Computed values

At the rev-vdW-DF2//r2SCAN+rVV10 level, the reaction [C10H22Si]H* + RuO4 → [C10H22Si]ORuO2(OH)* at a full inhibitor layer of (dimethylamino)dimethyl(octyl)silane (bound by SiMe2(nOct)(NMe2) + H* → SiC10H23* + C2H7N; 2.8 per nm²), less one molecule per cell, on amorphous SiO2 with 4.1 OH per nm² (1.45 nm² cell) (remark: not checked against measurements; one patch of a glass that a learned potential made; the reference layer relaxed to a lower form; the slab has a lower form) shows an E$_{TS}$ − E(separated reactants) of 0.61 eV, an activation energy from the adsorbed state of 0.99 eV and a reaction energy before product desorption, relative to the separated reactants of -0.84 eV.
According to transition-state theory on rev-vdW-DF2//r2SCAN+rVV10, the reaction Hf(NMe2)4 → Hf(NMe2)3* + NMe2* (Hf(NMe2)4 = tetrakis(dimethylamido)hafnium) at a full inhibitor layer of 1-octanethiol (bound by OctSH → C8H17S* + ½ H2; 6.1 per nm²), less one molecule per cell, on bare W(110) surface (1.48 nm² surface unit cell, gas-phase pressure of 10 Pa) (remark: not checked against measurements; from a constrained structure, not a true saddle; the final products' energy is unknown; the inhibitors move aside, over an unknown barrier; with estimated vibrations) has a log10(r$_{net}$ / s⁻¹) per site at 150 °C, competing reactions neglected of -88.9, a log10(r$_{net}$ / s⁻¹) per site at 250 °C, competing reactions neglected of -73.2 and a log10(r$_{net}$ / s⁻¹) per site at 350 °C, competing reactions neglected of -62.6.
According to HSE06-D3(BJ)//r2SCAN+rVV10, the reaction Ru(PhEt)(Et-chd·H)* + H2 → Ru(Et-chd·H)(H2)* + PhEt (with further changes of bonds) on amorphous HfO$_{2}$ surface with OH groups at a density of 6.7 nm⁻², following the adsorption step Ru(PhEt)(Et-chd) + O-H* → O-Ru(PhEt)(Et-chd·H)* (A = 1.19 nm² per cell) (remark: not checked against measurements; a lower path may exist; one patch of a glass that a learned potential made; the precursor's own reaction is doubtful; the saddle covers only part of the step) has an activation energy from the adsorbed state of 1.27 eV and an E$_{TS}$ − E(separated reactants) of 1.10 eV.
At the optB88-vdW//r2SCAN+rVV10 level, (cyclopentadienyl)tris(dimethylamido)hafnium adsorbed on a full inhibitor layer of octylphosphonic acid (bound by OctPO3H2 → PC8H18O3* + ½ H2; 5.4 per nm²) on bare Cu(111) surface (A = 1.48 nm² per cell) (remark: not checked against measurements) shows an energy change on adsorption of the intact molecule (negative if bound) of -0.78 eV.